First-principles data

ωB97M-V//ωB97X-D3(BJ) (ωB97X-V for some structures) gives the reactant complex of the gas-phase oxidative addition Ru(cymene) + CH3OH → RuH(cymene)(CH3O) (triplet; cymene: p-cymene) (remark: not checked against measurements) an enthalpy at 298 K relative to the separated reactants of -60.4 kJ/mol.

ωB97M-V//ωB97X-D3(BJ) predicts that the reactant complex of the gas-phase protolysis IrCl3 + N2H4 → Ir(NH2NH)Cl2 + HCl (triplet) (remark: not checked against measurements; strong spin-orbit coupling is left out) has an enthalpy at 298 K relative to the separated reactants of -187.8 kJ/mol.

r2SCAN-D4//ωB97X-D3(BJ) gives the reactant complex of the gas-phase abstraction Ir(EtCp)(CO)2 + H → Ir(cyclo[C(CH2CH2)CHCHCHCH])(CO)2 + H2 (doublet) (remark: not checked against measurements) an enthalpy at 298 K relative to the separated reactants of -121.3 kJ/mol.

r2SCAN-D4//ωB97X-D3(BJ) predicts that the product complex of the gas-phase ligand exchange Hf(N(CH3)2)4 + AlH(CH3)2 → HfH(N(CH3)2)3 + Al(N(CH3)2)(CH3)2 (singlet) (remark: not checked against measurements) has an enthalpy at 298 K relative to the separated reactants of -159.2 kJ/mol.

ωB97M-V//ωB97X-D3(BJ) gives an intermediate species in the vapor-phase ligand exchange of TaH2I3 with BH3 producing TaH3I2 and BH2I (singlet, with both the old and the new bonds) (remark: not checked against measurements) an enthalpy at 298 K relative to the separated reactants of -103.7 kJ/mol.

PBE0-D3(BJ)//ωB97X-D3(BJ) gives the reactant complex of the gas-phase abstraction Ru(CH2CHCHCH2)(PhEt) + NH2 → Ru(cyclo[C(CH2CH2)CHCHCHCHCH])(CH2CHCHCH2) + NH3 (doublet; PhEt: ethylbenzene) (remark: not checked against measurements) an enthalpy at 298 K relative to the separated reactants of -16.8 kJ/mol.

r2SCAN-D4//ωB97X-D3(BJ) predicts that the product complex of the gas-phase ligand exchange MoH2(EtCp)2 + SiH2Cl2 → MoH(EtCp)2Cl + SiH3Cl (singlet) (remark: not checked against measurements) has an enthalpy at 298 K relative to the separated reactants of 5.8 kJ/mol.

ωB97M-V//ωB97X-D3(BJ) predicts that the post-reaction complex of the gas-phase protolysis SiF4 + CH3C(O)OH → SiF3OC(CH3)(O) + HF (singlet) (remark: not checked against measurements) has an enthalpy at 298 K relative to the separated reactants of 18.7 kJ/mol.